Calculated properties

Compound, Symmetry, Functional, Calculated direct band gap [eV]
ordered Mg0.2Zn0.8S, R3m, PBEsol+D3(BJ), 2.578